Formula & Symmetry & Functional & Remark & Heat of formation [eV atom⁻¹] \\
\hline
Pd4AuCuSn2 & Pmmm & LDA & doubtful: it includes the strain energy of another functional's geometry & -0.36 \\
Sn$_{2}$PbRb$_{2}$Se$_{4}$ & No. 12 & r²SCAN & - & -0.85 \\